DFT results

Formula; Symmetry; Case; Theory; Work function φ [eV]
W2Si; I4/mcm; (312) surface; r2SCAN meta-GGA; 4.6